Calculated properties

In the lab, TcMo3 (A15, Pm-3n) shows a superconducting temperature of 15 K.
Task: estimate the isotropic Eliashberg theory in PBEsol result for TcMo$_3$ (space group #225).
Answer: superconducting temperature by isotropic Eliashberg theory 20.2 K

Task: estimate the DFT-r2SCAN result for SiH (space group Pnma).
Answer: formation energy 0.0 eV per atom

Task: estimate the linear response in PBEsol result for TaRh3H (space group Pm-3m).
Answer: electron-phonon coupling λ 0.31

Task: estimate the DFT-r2SCAN result for Ga$_8$CoTi$_2$ (space group #123).
Answer: formation energy -0.3 eV per atom